[r2SCAN+rVV10] CdKCsCl4 [No. 11]: electron mass parallel to the b-axis = 0.52 m0, electron effective mass at 6° from [101] = 0.54 m0, electron effective mass me* at 20° from a = 0.56 m0
[r2SCAN+U+rVV10 shifted to the HSE06 gap] CrH2F2 [C2/m]: lowest photon energy with direct absorption coefficient α_dir ≥ 1 μm⁻¹ = 4.74 eV, calculated absorption onset energy minus bandgap = 0.00 eV, lowest photon energy with direct absorption coefficient α_dir ≥ 10 μm⁻¹ = 6.83 eV, direct absorption coefficient at 589 nm = 0.00 per μm, theoretical maximum power conversion efficiency of a 0.5 μm thick solar cell from direct absorption = 0.0 %
[DFT-r2SCAN] NiPSe [No. 14]: first-neighbor distance r(Ni–P) = 2.27 Å, first-neighbor distance r(P–Se) = 2.33 Å
[r2SCAN+rVV10] Y3AsTe2 [No. 164]: ε2^inter(3 eV) = 5.3, ε2^inter(5 eV) = 8.4
[DFT-r2SCAN] AgPd2Mg [No. 123]: CIELAB lightness = 81, colour parameter a* = -1, CIELAB b* = 3, C* = 3
[r2SCAN+rVV10] C12H23BrO3 [No. 2]: electron band mass = 2.20 m0
[DFT-r2SCAN] Mo2VS4 [No. 12]: V-site Vzz = -1.44 ×10²¹ V/m², V-site field-gradient asymmetry parameter = 0.21, magnitude of the V quadrupole coupling constant = 1.82 MHz, max. NQR freq. (V) = 0.388 MHz, Mo-site Vzz = 3.67 ×10²¹ V/m², Mo-site field-gradient asymmetry parameter = 0.24
[DFT-r2SCAN] IrNi3Hf4 [No. 6]: unscreened plasma frequency = 3.06 eV, root mean square (RMS) electron velocity on the Fermi surface = 3.11 ×10⁵ m/s, ρ0 × λ = 17.5 ×10⁻¹⁶ Ω m², lowest free-carrier plasma energy = 2.97 eV, max. plasma freq. = 3.20 eV, product of bulk resistivity and mean free path (ρ0λ) along the optimal axis = 16.1 ×10⁻¹⁶ Ω m²
[DFT-r2SCAN] Ti4CON2 [No. 10]: bare Drude plasma energy = 5.23 eV, lowest principal unscreened plasma frequency = 4.03 eV, position of the lowest plasmon resonance = 12.53 eV, −Re(ε)/Im(ε) at a wavelength of 633 nm = 0.87, opaque-surface solar absorptance α_sol = 36 %, luminous transmittance T_lum for a 10 nm thin film = 48 %
[r2SCAN shifted to the HSE06 gap with spin–orbit coupling] Au4AtCl3 [No. 35]: calculated absorption onset energy minus bandgap = 0.63 eV, lowest photon energy with direct absorption coefficient α_dir ≥ 10 μm⁻¹ = 2.97 eV, direct absorption coefficient at 589 nm = 0.63 per μm, theoretical maximum power conversion efficiency of a 0.5 μm thick solar cell from direct absorption = 16.4 %
[DFT-HSE06] Y2TmCs3S6 [No. 12] (remark: 4f levels left out): calculated electronic band gap = 3.0 eV
[DFT-r2SCAN] VMgCsO4 [No. 11]: E_f = -2.7 eV atom⁻¹
[r2SCAN+rVV10] AlInBa2Te5 [No. 36]: mean Ba Bader volume = 28.5 Å3, mean In Bader volume = 21.5 Å3, mean Al Bader volume = 8.7 Å3, mean Te Bader volume = 45.9 Å3
[r2SCAN shifted to the HSE06 gap] Ti2BiLiO6 [No. 146]: lowest photon energy with direct absorption coefficient α_dir ≥ 1 μm⁻¹ = 4.08 eV, calculated absorption onset energy minus bandgap = 0.07 eV, lowest photon energy with direct absorption coefficient α_dir ≥ 10 μm⁻¹ = 4.14 eV, direct absorption coefficient at 589 nm = 0.00 per μm, theoretical maximum power conversion efficiency of a 0.5 μm thick solar cell from direct absorption = 0.0 %
[DFT-r2SCAN] Ca3MgZn3 [C2/m]: hyperbolic spectral bandwidth Δ(ħω) = 0.00 eV, absorptive part ε2 of the interband dielectric function averaged from 800 to 2500 nm = 38
[DFT-HSE06] CaAc2RhO6 [P21/c]: calculated minimum direct band gap = 1.69 eV
[DFT-r2SCAN] Ba2Gd2Si4O13 [C2/c]: E_f = -3.4 eV atom⁻¹
[DFT-r2SCAN] Zr2MnFe [Fm-3m]: real part of the dielectric function at 633 nm = 1.2, Im(ε) at 633 nm = 13
[DFT-r2SCAN] AlLaSi [No. 187]: calculated electronic band gap = 0.0 eV
[DFT-r2SCAN] Ba2Ir3CuSn4 [P-4m2]: ε2^inter(0.5 eV) = 73, ε2^inter(0.75 eV) = 51, ε2^inter(1 eV) = 30, ε2^inter(1.25 eV) = 22, ε2^inter(1.5 eV) = 18, ε2^inter(2 eV) = 15
[r2SCAN+rVV10 shifted to the HSE06 gap] AlScSe3 [No. 62]: refractive index in the long-wavelength limit = 2.46, electronic part of the relative permittivity (εel) = 6.04, real refractive index (589 nm) = 2.65, birefringence Δn at long wavelengths = 0.099, birefringence at a wavelength of 589 nm = 0.160, lowest photon energy with direct absorption coefficient α_dir ≥ 1 μm⁻¹ = 2.88 eV
[DFT-r2SCAN] AuMo2V3 [No. 123]: net magnetic moment μ = 0.0 μ_B/atom
[DFT-r2SCAN] La2Au4GaGe3 [P-4m2]: unscreened plasma frequency = 4.63 eV, root mean square (RMS) electron velocity on the Fermi surface = 6.67 ×10⁵ m/s, ρ0 × λ = 16.6 ×10⁻¹⁶ Ω m², lowest free-carrier plasma energy = 3.70 eV, max. plasma freq. = 5.03 eV, product of bulk resistivity and mean free path (ρ0λ) along the optimal axis = 14.3 ×10⁻¹⁶ Ω m²
[r2SCAN+U] MnTiV4O12 [C2]: energy above the ground-state hull = 58 meV/atom, mass density = 3.33 g cm⁻³